First-principles data

Q: What does MACE-MPA-0 (machine-learned potential) give for CoSb$_{2}$ [#140]?
A: The shear modulus (Hill average) is 26.09 GPa, the Young's modulus (Hill average) is 72.53 GPa, the elastic constant C11 is 171.4 GPa, the elastic constant C12 is 86.92 GPa, the elastic constant C13 is 79.91 GPa and the elastic constant C33 is 156.7 GPa.

Q: What does SevenNet-l3i5 (machine-learned potential) give for Ag4Pt2GaGe [P-6m2]?
A: The shear modulus (Hill average) is 23.35 GPa, the Young's modulus (Hill average) is 65.28 GPa, the elastic constant C11 is 155.8 GPa, the elastic constant C12 is 122.6 GPa, the elastic constant C13 is 76.47 GPa and the elastic constant C33 is 123.6 GPa.

Task: estimate the PET-OMat-S (machine-learned potential) result for ordered SrMgPdSn$_{1.5}$Ge$_{0.5}$ [#5].
Answer: shear modulus (Hill average) 23.02 GPa, Young's modulus (Hill average) 60.08 GPa, highest zone-centre vibration of the computed cell 276.9 cm⁻¹, energy of mixing from SrMgPdGe2 and SrMgPdSn2 in the I-4m2 structure -0.544 meV/atom, Poisson's ratio (Hill average) 0.305 and longitudinal speed of sound in a polycrystal 3.744 km/s

Q: What does MACE-MPA-0 (machine-learned potential) give for Mg3RuNi2In3 [P-62m]?
A: The shear modulus (Hill average) is 26.12 GPa, the Young's modulus (Hill average) is 69.78 GPa, the elastic constant C11 is 119.3 GPa, the elastic constant C12 is 57.63 GPa, the elastic constant C13 is 53.48 GPa and the elastic constant C33 is 82.58 GPa.

Task: estimate the PET-OMat-S (machine-learned potential) result for B$_{4}$N$_{3}$P [#6].
Answer: shear modulus (Hill average) 240.5 GPa, Young's modulus (Hill average) 557.0 GPa, Poisson's ratio (Hill average) 0.158, Vickers hardness (empirical estimate) 36.31 GPa, longitudinal speed of sound in a polycrystal 13.42 km/s and transverse speed of sound in a polycrystal 8.550 km/s

Task: estimate the LDA result for TaMnFeSn [#216].
Answer: shear modulus (Hill average) 125.3 GPa, Young's modulus (Hill average) 321.3 GPa, elastic constant C11 410.7 GPa, elastic constant C12 163.8 GPa, elastic constant C44 126.5 GPa and Poisson's ratio (Hill average) 0.282

Task: estimate the MACE-MPA-0 (machine-learned potential) result for Pt$_{5}$Ge [#12].
Answer: shear modulus (Hill average) 43.05 GPa, Young's modulus (Hill average) 121.1 GPa, Poisson's ratio (Hill average) 0.406, longitudinal speed of sound in a polycrystal 3.839 km/s, transverse speed of sound in a polycrystal 1.525 km/s and elastic Debye temperature 205.6 K

Task: estimate the PET-OMat-S (machine-learned potential) result for TiNbCuAl$_{5}$ [#123].
Answer: shear modulus (Hill average) 69.24 GPa, Young's modulus (Hill average) 173.2 GPa, elastic constant C11 181.9 GPa, elastic constant C12 115.6 GPa, elastic constant C13 63.56 GPa and elastic constant C33 197.8 GPa

Q: What does PET-OMAD-S (machine-learned potential) give for Ga$_{3}$BAsBi$_{3}$ [#8]?
A: The shear modulus (Hill average) is 24.70 GPa, the Young's modulus (Hill average) is 63.91 GPa, the highest zone-centre vibration of the computed cell is 529.7 cm⁻¹, the energy of mixing from Ga4AsBi3 and B4AsBi3 in the I-42m structure is 34.77 meV/atom, the Poisson's ratio (Hill average) is 0.293 and the longitudinal speed of sound in a polycrystal is 3.396 km/s.

Task: estimate the PET-OMAD-S (machine-learned potential) result for AgHg$_{2}$GaSe$_{4}$ [#121].
Answer: shear modulus (Hill average) 16.22 GPa, Young's modulus (Hill average) 44.19 GPa, elastic constant C11 66.93 GPa, elastic constant C12 48.29 GPa, elastic constant C13 46.86 GPa and elastic constant C33 63.44 GPa

Task: estimate the GGA-PBEsol result for CdSiF$_{6}$ [#148].
Answer: shear modulus (Hill average) 21.19 GPa, Young's modulus (Hill average) 48.19 GPa, elastic constant C11 45.24 GPa, elastic constant C12 -6.32 GPa and elastic constant C13 20.15 GPa

Q: What does r²SCAN give for BaPdO$_{3}$ [#186]?
A: The shear modulus (Hill average) is 26.64 GPa, the Young's modulus (Hill average) is 70.90 GPa, the elastic constant C11 is 124.7 GPa, the elastic constant C12 is 43.97 GPa, the elastic constant C13 is 25.42 GPa and the elastic constant C33 is 196.1 GPa.

Task: estimate the GGA-PBEsol result for PbSbO$_{2}$I [#63].
Answer: shear modulus (Hill average) 25.09 GPa, Young's modulus (Hill average) 64.09 GPa, Poisson's ratio (Hill average) 0.277, longitudinal speed of sound in a polycrystal 3.272 km/s, transverse speed of sound in a polycrystal 1.817 km/s and elastic Debye temperature 217.3 K

Q: What does PET-OMat-S (machine-learned potential) give for VIrSn [#216]?
A: The shear modulus (Hill average) is 32.70 GPa, the Young's modulus (Hill average) is 91.31 GPa, the elastic constant C11 is 202.2 GPa, the elastic constant C12 is 119.0 GPa, the elastic constant C44 is 27.80 GPa and the Poisson's ratio (Hill average) is 0.396.

Q: What does SevenNet-0 (machine-learned potential) give for Ca$_{3}$ZnAl$_{3}$Ga$_{2}$ [#189]?
A: The shear modulus (Hill average) is 20.05 GPa, the Young's modulus (Hill average) is 52.92 GPa, the elastic constant C11 is 71.63 GPa, the elastic constant C12 is 34.32 GPa, the elastic constant C13 is 38.02 GPa and the elastic constant C33 is 76.37 GPa.

Task: estimate the GGA-PBEsol result for NaFePb$_{2}$O$_{6}$ [#146] (remark: doubtful).
Answer: shear modulus (Hill average) 40.89 GPa, Young's modulus (Hill average) 104.6 GPa, elastic constant C11 178.9 GPa, elastic constant C12 87.72 GPa, elastic constant C13 46.47 GPa and elastic constant C33 76.79 GPa

Task: estimate the MACE-MPA-0 (machine-learned potential) result for CrMoRu [#74].
Answer: shear modulus (Hill average) 96.95 GPa, Young's modulus (Hill average) 263.7 GPa, highest zone-centre vibration of the computed cell 242.4 cm⁻¹, energy of mixing from Cr2Ru and Mo2Ru in the Fd-3m structure 41.51 meV/atom, Poisson's ratio (Hill average) 0.360 and longitudinal speed of sound in a polycrystal 6.670 km/s

Q: What does PET-MAD-S 1.6 (machine-learned potential) give for BaSc2ZnSe5 [I4/mcm]?
A: The shear modulus (Hill average) is 31.50 GPa, the Young's modulus (Hill average) is 81.16 GPa, the elastic constant C11 is 92.52 GPa, the elastic constant C12 is 52.33 GPa, the elastic constant C13 is 38.19 GPa and the elastic constant C33 is 136.2 GPa.

Task: estimate the MACE-MPA-0 (machine-learned potential) result for Hf$_{3}$Sc$_{5}$In [#44].
Answer: shear modulus (Hill average) 40.07 GPa, Young's modulus (Hill average) 100.4 GPa, highest zone-centre vibration of the computed cell 194.9 cm⁻¹, energy of mixing from Sc8In and Hf8In in the I4/mmm structure 29.00 meV/atom, Poisson's ratio (Hill average) 0.253 and longitudinal speed of sound in a polycrystal 4.147 km/s

Task: estimate the GGA-PBEsol result for ordered Ga$_{0.5}$Al$_{0.5}$Sb [#115].
Answer: shear modulus (Hill average) 29.99 GPa, Young's modulus (Hill average) 75.71 GPa, elastic constant C11 98.64 GPa, elastic constant C12 21.79 GPa and elastic constant C13 39.05 GPa

Q: What does HSE06+D3(BJ) give for MoVS$_{2}$Se$_{2}$ [#156]?
A: The shear modulus (Hill average) is 46.71 GPa, the Young's modulus (Hill average) is 113.6 GPa, the elastic constant C11 is 212.7 GPa, the elastic constant C12 is 56.75 GPa, the elastic constant C13 is 14.25 GPa and the elastic constant C33 is 82.35 GPa.

Q: What does PET-MAD-S 1.6 (machine-learned potential) give for Y$_{3}$Li$_{2}$Ag [#123]?
A: The shear modulus (Hill average) is 20.34 GPa, the Young's modulus (Hill average) is 51.62 GPa, the elastic constant C11 is 58.05 GPa, the elastic constant C12 is 28.15 GPa, the elastic constant C13 is 26.90 GPa and the elastic constant C33 is 54.74 GPa.

Q: What does LDA give for MgTl$_{2}$Se$_{4}$ [#166]?
A: The shear modulus (Hill average) is 13.27 GPa, the Young's modulus (Hill average) is 36.06 GPa, the elastic constant C11 is 59.14 GPa, the elastic constant C12 is 35.33 GPa, the elastic constant C13 is 27.60 GPa and the elastic constant C33 is 84.72 GPa.

Q: What does PET-OMAD-S (machine-learned potential) give for AgLi2AsS4 [I-42m]?
A: The shear modulus (Hill average) is 12.40 GPa, the Young's modulus (Hill average) is 33.72 GPa, the elastic constant C11 is 58.66 GPa, the elastic constant C12 is 40.22 GPa, the elastic constant C13 is 31.79 GPa and the elastic constant C33 is 44.11 GPa.